DFT results

r²SCAN gives a (103) slab of Ca$_{2}$BiF$_{2}$ (I4/mmm) a r2SCAN-calculated energy of nondissociative adsorption of H$_{2}$ of -0.08 eV.

the study of a defect (r²SCAN+rVV10, against HSE06's band edges) gives a carbon-for-antimony substitution (C$_{Sb}$) in CuAu-ordered In$_{0.5}$Ga$_{0.5}$Sb a formation energy of the defect with the Fermi level at mid-gap, under growth conditions that favour it of 2.43 eV.